Simulation summary

## Ac2Pt2In intermetallic [P4/mbm]
r2SCAN meta-GGA results
net magnetization: 0.0 μB/atom

## NaMn2O4 [C2/m], double counting: following, kelvin: 600
PBEsol+DMFT at 600 K results
share of the density of states projected onto magnetic ions at the poorer gap edge in dynamical mean-field theory (0 if there is no gap or a wide band sets it): 26 %

## manganese titanate-I, transition: Néel
PBE force theorem, mean field results
mean-field T_N from force-theorem exchange parameters: 232 K

## Li3LuAu2Ge2 [P-4m2]
r2SCAN meta-GGA results
net magnetization: 0.0 μB/atom

## SrYb2(PO4)2 [R-3m]
HSE06 hybrid DFT results
calculated energy band gap: 3.4 eV

## potassium silver vanadium sulfide (KAg2VS4) [I-42m]
r2SCAN meta-GGA results
crystal density: 3.84 g cm⁻³
signed distance to the hull of all other phases (positive above): 17 meV per atom
cohesive energy per atom: 3.67 eV atom⁻¹

## lead iron oxide (Pb6Fe2O9) [I4/mmm]
r²SCAN+U results
crystal density: 7.65 g cm⁻³

## ScZrBi intermetallic [I4/mmm]
r2SCAN meta-GGA results
maximum local magnetic moment: 0.40 μB
saturation magnetization: 0.00 T
spin polarization ratio at the Fermi energy (absolute value): 0.0 %
magnetic energy difference ΔE = E_other − EFM (lowest-energy other order): -3.4 meV per magnetic atom

## NeCoF3 [Cmmm]
r²SCAN+U results
E_form: -1.7 eV atom⁻¹

## manganese(II) chloride (MnCl2) [Pbcn]
r²SCAN+U+rVV10 fit to orders, Monte Carlo results
T_N from exchange constants fitted to spin-configuration energies: 112 K
measured: MnCl2 (R-3m): Néel temperature 2 K

## CaSO4 [P42/mcm]
r2SCAN meta-GGA results
net magnetization: 0.0 μB/atom

## lithium iron oxide (Li2Fe3O5) [P1], transition: Curie
r²SCAN disordered spins, mean field results
mean-field Curie temperature from disordered local moments: 73 K

## LiBeBO3 [Cc]
r²SCAN, harmonic results
r2SCAN frequency of the lowest optical mode at Γ (negative values denote imaginary frequencies): 316 cm-1
highest Γ-point phonon frequency without LO-TO splitting (r2SCAN): 1052 cm-1
r2SCAN minimum phonon frequency ω_min over cell-doubling modes (< 0 if imaginary): 145 cm-1
largest-magnitude imaginary frequency in the r2SCAN phonon spectrum (shown as negative, 0 if none): 0 cm-1
highest phonon frequency calculated with r2SCAN: 1268 cm-1
r2SCAN phonon frequency averaged over all modes: 616 cm-1

## cesium zinc gallium fluoride (CsZnGaF6) [Imma]
DFT (PBE) results
volume: 16 Å³ per atom

## CdCl2-type NiCl2 [R-3m]
r²SCAN+U+rVV10 fit to orders results
magnon bandwidth W from a fit to the energies of magnetic configurations: 31 meV
Curie–Weiss temperature ΘCW from exchange parameters fitted to magnetic orderings: 64 K
spin-wave speed c from a spin model fitted to the energies of magnetic orderings: 1.1 km s⁻¹
measured: Curie-Weiss temperature 68 K (hexagonal)

## SbCNCl6 [Cmc2_1]
r²SCAN+D4 results
volume: 28 Å³ per atom

## ClF3 [C2/m]
HSE06 hybrid DFT results
calculated energy band gap: 4.3 eV

## Mg2In6Bi [P-31m]
DFT (PBE) results
E_form: 0.0 eV atom⁻¹

## Mo3Ni3SiP2 [P-62m]
r2SCAN meta-GGA results
bulk modulus B: 255 GPa

## Cr2VF6 [P21/c]
r²SCAN+U results
crystal density: 3.91 g cm⁻³

## lithium bismuth selenide (LiBiSe2) [R-3m]
r²SCAN+D4 results
net magnetization: 0.0 μB/atom

## sodium mercury oxide (Na2HgO2) [I4/mmm]
HSE06, on the structure from r²SCAN results
electronic contribution to the relative permittivity at the HSE06 level: 3.26

## CsCr5S8 [C2/m]
DFT (PBE) results
maximum local magnetic moment: 2.62 μB
saturation magnetization: 0.00 T
magnetic energy difference ΔE = E_other − EFM (lowest-energy other order): -40 meV per magnetic atom

## Hf3Ga2 intermetallic [Cmmm]
r2SCAN meta-GGA results
bulk modulus B: 122 GPa